Calculated properties

With r2SCAN+rVV10, we obtain for HgMgSe₂ (No. 31) an average QTAIM charge of Mg of 1.65 e, an average QTAIM charge of Hg of 0.44 e and an average QTAIM charge of Se of -1.05 e.
Calculations on CuLa₂Ca (No. 63) with r2SCAN yield a first-neighbor distance r(La–Cu) of 2.88 Å and a first-neighbor distance r(Ca–Cu) of 3.08 Å.
Calculations on Os₂NaCsO₈ (No. 164) with r2SCAN yield a zz component of the Cs electric-field-gradient tensor in its principal axis system of -8.81 ×10²¹ V/m², an electric field gradient asymmetry η at the cesium nucleus of 0.07, a size of the Cs NMR quadrupolar coupling CQ of 0.731 MHz, a highest-frequency Cs NQR line of 0.157 MHz, a zz component of the Na electric-field-gradient tensor in its principal axis system of -0.171 ×10²¹ V/m² and an electric field gradient asymmetry η at the sodium nucleus of 0.38.
Calculations on CdGe₅Br₁₂ (No. 12) with r2SCAN+rVV10 yield a mean Bader atomic volume of cadmium of 16.9 Å3, a mean Bader atomic volume of germanium of 17.5 Å3 and a mean Bader atomic volume of bromine of 34.8 Å3.